According to LDA, K(Ba) in double perovskite Ba2ScNbO6 in Fm-3m, no. 225 (substitution level 1/6) has a lattice constant a of 8.136 Å, a mean distance from the doped site to its 12 nearest neighbours of 2.904 Å and a change in volume per atom of -0.358 %.